First-principles data

PBEsol on HSE06 geometries run on theta-Al2O3 (space group C2/m), N on O's site next to Si on Al's site, charge +1, spin 1/2, on the Al site with 4 O at a mean 1.77 Å and the O site with 3 Al at a mean 1.79 Å, about C1 symmetry, nucleus: Al with 3 O at 1.74 to 1.78 Å and 1 N at 1.86 Å, 1.86 Å from the atom with the most spin finished: ²⁷Al nuclear quadrupole coupling constant (NQCC) = 6.81 MHz, Voronoi spin population of the atom = 0.002 electrons
HSE06 run on aluminum nitride AlN, cadmium atom occupying an aluminum lattice site, charge +1, spin 1, about C1 symmetry, nucleus: Al with 4 N at 1.87 to 1.91 Å, 1.91 Å from the atom with the most spin finished: ²⁷Al nuclear quadrupole coupling constant (NQCC) = 5.33 MHz, η_Q = 0.21, Voronoi spin population of the atom = -0.003 electrons, atomic s spin population ρ_s (PAW sphere) = -0.003 electrons, p-projected spin magnetization within the atom's PAW sphere = -0.004 electrons, atomic d spin population ρ_d (PAW sphere) = 0.003 electrons